First-principles data

amorphous SiO1.45N0.36/SiGe gate stack | dielectric-dependent PBE0 (remark: a learned potential made the glass; this method failed its lab check) | calculated electronic band gap of the insulating layer 7.398 eV
Cl as an interstitial at the interface of C54-TiSi2(111) on Si(001), 1.12×10¹⁴ per cm² | r2SCAN (remark: another sort of site lies lower; a lone dopant may differ; an idealized interface; this method failed its lab check) | segregation energy from bulk Si -2.83 eV | segregation energy referenced to the C54-TiSi2 interior (negative favours the interface) -4.91 eV | energy cost of moving the dopant from bulk silicon into bulk C54-phase TiSi2 2.08 eV | change in n-type Schottky barrier height (doped − undoped) 0.05 eV
amorphous Al0.6Y0.4O1.5/GaAs gate stack | r2SCAN with hybrid band edges (remark: a learned potential made the glass; this method failed its lab check) | electron injection barrier 2.099 eV | hole injection barrier 3.305 eV
AlP(110)/ZrSi interface | r2SCAN | γ_int 0.00 J m-2
P63/mmc MoTe2(0001)/Pn-3m Cu2O(111) junction | r2SCAN+rVV10 with HSE06 band edges | valence band lineup (MoTe2 measured from Cu2O) 0.04 eV | conduction band lineup (MoTe2 measured from Cu2O) -0.71 eV
Pm-3m HfRu(110) grown on P63/mmc La(0001) | r2SCAN+rVV10 | work of separation (WoS) 2.90 J m-2 | shortest interfacial contact distance 2.55 Å | Φ(HfRu) − Φ(La) 1.03 eV
interface between crystalline NiW and amorphous ZrO2, interfacial oxygen 7 nm⁻² | r2SCAN (remark: a learned potential made the glass) | vacuum work function of the electrode cleaved from the insulator 5.425 eV | work of separation W_sep without relaxation 2.504 J m-2
In2AsP(110)/Dy interface | r2SCAN | γ_int -3.84 J m-2